Simulation summary

At the LDA level, the orthorhombic SnS(110) surface (space group Pnma) (d_slab = 9.4 Å) (remark: doubtful: it includes the strain energy of another functional's geometry) shows a γ_surf of 0.54 J m-2.